{"compound": "PbZnTe2", "space_group": "P-4m2", "method": "MACE-MPA-0 (machine-learned potential)", "frequency of the lowest Γ-point optical mode (negative values denote imaginary frequencies) [cm-1]": 27.25}
{"compound": "In2PAs", "space_group": "P3m1", "system": "-1% uniaxial strain along [0001]", "method": "LDA", "frequency of the lowest Γ-point optical mode (negative values denote imaginary frequencies) [cm-1]": 42.50}
{"compound": "SrAg2Si2", "space_group": "I4/mmm", "system": "-1% biaxial strain in the (001) plane", "method": "PET-OMAD-S (machine-learned potential)", "frequency of the lowest Γ-point optical mode (negative values denote imaginary frequencies) [cm-1]": 95.21}
{"compound": "VGaC2", "space_group": "P63mc", "method": "revPBE", "frequency of the lowest Γ-point optical mode (negative values denote imaginary frequencies) [cm-1]": 81.70}
{"compound": "PbCl2", "system": "two-dimensional (2D) nanosheet, keeping the PbBr2 lattice", "method": "PBE", "frequency of the lowest Γ-point optical mode (negative values denote imaginary frequencies) [cm-1]": 59.93}
{"compound": "Al4NiPt3", "space_group": "R3", "system": "+1% biaxial strain parallel to (0001)", "method": "EAM (force field)", "frequency of the lowest Γ-point optical mode (negative values denote imaginary frequencies) [cm-1]": 50.98}
{"compound": "Mo2WSi6", "space_group": "C222", "system": "uniaxial strain ∥ [010]: -4.5%", "method": "PET-OMAD-S (machine-learned potential)", "frequency of the lowest Γ-point optical mode (negative values denote imaginary frequencies) [cm-1]": 166.2}
{"compound": "GaNaSTe", "space_group": "R3m", "method": "PET-MAD-S 1.6+D3(BJ) (machine-learned potential)", "frequency of the lowest Γ-point optical mode (negative values denote imaginary frequencies) [cm-1]": 58.64}
{"compound": "ZnCoNiSi", "space_group": "F-43m", "system": "P = 6 GPa", "method": "PET-OMat-S (machine-learned potential)", "frequency of the lowest Γ-point optical mode (negative values denote imaginary frequencies) [cm-1]": 183.6}
{"compound": "In4ZnCdO8", "space_group": "F-43m", "method": "PBEsol", "frequency of the lowest Γ-point optical mode (negative values denote imaginary frequencies) [cm-1]": 76.79, "birefringence (n_e − n_o)": 0.000}
{"compound": "Ti2CaPbO6", "space_group": "I-42m", "method": "PBEsol", "frequency of the lowest Γ-point optical mode (negative values denote imaginary frequencies) [cm-1]": -104.0}
{"compound": "Pt4YSrC4", "space_group": "F222", "method": "MACE-MPA-0 (machine-learned potential)", "remark": "doubtful: it relaxed to a cell whose proportions differ from the given one's by over 8%", "frequency of the lowest Γ-point optical mode (negative values denote imaginary frequencies) [cm-1]": -191.8}